Computed values

initially bare α-Al2O3(1-102), after replacing 4.1 O per nm² by 2 F each, 1.22 nm² cell | HSE06//r²SCAN+rVV10 (remark: a rebuilt layer, which a real surface needn't reach) | vacuum level offset between the modified and unmodified surfaces (modified minus unmodified), referenced to the bulk-like region of the slab 1.66 eV
ferroelectric lithium niobate, Sr$_{\mathrm{Li}}$ | r2SCAN meta-GGA | shortest Sr–O separation, defect charge +1 2.28 angstrom | strontium displacement from the lattice site in the +1 charge state 0.50 angstrom
tetragonal molybdenum disilicide [#139], cleavage fracture on a (001) plane decorated with B_Si substitutional defects, C11b-type structure, B coverage 2.44 nm⁻² (1 per 4 in-plane primitive cells), neutral supercell, cut across a 1.33 Å interplanar gap, both faces Si-terminated, B on the post-cleavage relaxed surface | r2SCAN meta-GGA | Bader charge on B -0.90 e | nearest B–Si separation 2.002 angstrom | B height above the topmost host atom -0.69 angstrom
decomposition of adsorbed SiBr(CH$_3$)$_3$ to adsorbed SiBr(CH$_3$)$_2$ and adsorbed CH$_3$ on the W(110) surface | harmonic transition-state theory on rev-vdW-DF2 (remark: this method missed its lab check on barriers; only an estimate, as no saddle converged; further bonds break past the saddle) | log10 k$_{fwd}$ (s⁻¹) at 200 °C 5.3 | log10 k$_{fwd}$ (s⁻¹) at 300 °C 6.7 | log10 k$_{fwd}$ (s⁻¹) at 400 °C 7.8 | base-10 logarithm of the reactive sticking coefficient at 300 °C -2.9
O at the Σ5 CSL twist boundary on the (001) plane of fcc Al, solute coverage of 1.25 nm⁻² | RPBE (remark: the same calculation in r2SCAN missed its lab check) | segregation energy at the most favorable segregation site, referenced to the lowest-energy bulk Al site (negative means segregation is favorable) -0.15 eV
the reaction CH3CHCH* → CH2CHCH* + H* on Rh(100) | harmonic transition-state theory on r²SCAN+rVV10//rev-vdW-DF2 (remark: the same calculation in rev-vdW-DF2 missed its lab check on barriers) | log10 k$_{fwd}$ (s⁻¹) at 200 °C 11.1 | log10 k$_{fwd}$ (s⁻¹) at 300 °C 11.3 | log10 k$_{fwd}$ (s⁻¹) at 400 °C 11.5 | log₁₀(k_−1/s⁻¹), reverse step, per site with θ = 1 for each reacting adsorbate, T = 300 °C 6.5
cubic indium arsenide [#216], sheared along [1$\bar{1}$0] on (110), cell otherwise free to relax | r2SCAN meta-GGA | minimum eigenvalue of the acoustic tensor at 38.5% shear strain 1.8 GPa
amorphous In-Ga-Zn-O (In:Ga:Zn = 1:3:6), Zn atom (bonded to 3 O; to 4 O without the defect; 2.32 Å from the defect) at interstitial H (charge -1; as a hydroxyl; nearest metals Zn at 2.3 Å, Zn at 2.3 Å, Zn at 2.6 Å, Zn at 2.7 Å and In at 2.8 Å) | HSE06 on r²SCAN geometries (remark: such values missed their lab check; a learned potential made the glass; metals trap two of the electrons, and in HSE06 such forms are almost never as stable as charge +1) | zinc-67 quadrupolar coupling C_Q -15.0 MHz